First-principles data

When the Se_Si–Au_Si pair in diamond cubic Si (charge +2, spin 1/2, about Cs symmetry, nucleus: Si with 3 Si at 2.32 to 2.38 Å and 1 Au at 2.43 Å, 4.04 Å from the atom with the most spin, mean of 2 alike) is calculated with PBEsol on HSE06 geometries (remark: the isotropic part lacks core polarization), the ²⁹Si isotropic hf coupling (A_xx + A_yy + A_zz)/3 is -15.1 MHz and the axial spin-dipolar term b of the ²⁹Si A-tensor (A∥ = a_iso + 2b) is -7.03 MHz.